Simulation summary

Calculations on Nb2GeSe2 (space group R-3m) (uniaxially strained by -2.4% along [1-100]) with r2SCAN+D3(BJ) yield a V/N of 20.4 Å3/atom.

With rev-vdW-DF2, we obtain for CdI2-type HfSe2 a V/N of 24.8 Å3/atom.

With PET-OMat-S (machine-learned potential), we obtain for Cu4NaS4 (space group P-3m1) a V/N of 17.1 Å3/atom.

With DFT (r2SCAN), we obtain for CdCa2Te3 (space group Immm) a V/N of 31.3 Å3/atom.